crystal; space group; theory; remark; result
BaSrGeSe₄; P2₁/m, No. 11; r²SCAN+rVV10; has imaginary modes; "most negative vibrational frequency of the lattice -31 1/cm; highest lattice vibrational frequency 313 1/cm; highest zone-centre LO frequency 313 1/cm"
SrIn₂F₆; C2/c, No. 15; DFT (r2SCAN); has imaginary modes; "most negative vibrational frequency of the lattice -17 1/cm; highest lattice vibrational frequency 502 1/cm; highest zone-centre LO frequency 502 1/cm"
CaYAl3O7; P21; DFT (r2SCAN); has imaginary modes; "most negative vibrational frequency of the lattice -42 1/cm; highest lattice vibrational frequency 939 1/cm; highest zone-centre LO frequency 939 1/cm"
Sr₂CrSnO₆; C2/m, No. 12; r²SCAN+U; has imaginary modes; "most negative vibrational frequency of the lattice -25 1/cm; highest lattice vibrational frequency 793 1/cm"
Cs₂PaI₅Cl; I4mm, No. 107; r²SCAN+rVV10; has imaginary modes; "most negative vibrational frequency of the lattice -21 1/cm; highest lattice vibrational frequency 291 1/cm; highest zone-centre LO frequency 291 1/cm"
LuTaO₄; I4₁/a, No. 88; DFT (r2SCAN); has imaginary modes; "most negative vibrational frequency of the lattice -26 1/cm; highest lattice vibrational frequency 838 1/cm"
stillwellite-type SrBAsO₅; -; DFT (r2SCAN); has imaginary modes; "most negative vibrational frequency of the lattice -72 1/cm; highest lattice vibrational frequency 1168 1/cm; highest zone-centre LO frequency 1160 1/cm"
Sr₃Te₂O₉; P6₃/mmc, No. 194; DFT (r2SCAN); has imaginary modes; "most negative vibrational frequency of the lattice -126 1/cm; highest lattice vibrational frequency 802 1/cm"
WO(PO₄); Pna2₁, No. 33; r²SCAN+U; has imaginary modes; "most negative vibrational frequency of the lattice -24 1/cm; highest lattice vibrational frequency 1259 1/cm"
Ag₄HfSe₄; I4̄2m, No. 121; r²SCAN+rVV10; has imaginary modes; "most negative vibrational frequency of the lattice -14 1/cm; highest lattice vibrational frequency 251 1/cm; highest zone-centre LO frequency 251 1/cm"
K₂Li₄UO₆; P3̄m1, No. 164; DFT (r2SCAN); has imaginary modes; "most negative vibrational frequency of the lattice -191 1/cm; highest lattice vibrational frequency 746 1/cm"
La₃TiAs₅; P6₃/mcm, No. 193; DFT (r2SCAN); has imaginary modes; "most negative vibrational frequency of the lattice -66 1/cm; highest lattice vibrational frequency 292 1/cm"
SnNb3O6; P63/mcm; DFT (r2SCAN); has imaginary modes; most negative vibrational frequency of the lattice -50 1/cm
hexagonal RbMnCl3; P63/mmc; r²SCAN+U+rVV10; has imaginary modes; "most negative vibrational frequency of the lattice -15 1/cm; highest lattice vibrational frequency 313 1/cm"
BaCr₅Se₈; C2/m, No. 12; DFT (r2SCAN); has imaginary modes; "most negative vibrational frequency of the lattice -38 1/cm; highest lattice vibrational frequency 281 1/cm"
Rb3NiO2; P42/mnm; r²SCAN+rVV10; has imaginary modes; "most negative vibrational frequency of the lattice -17 1/cm; highest lattice vibrational frequency 711 1/cm; highest zone-centre LO frequency 707 1/cm"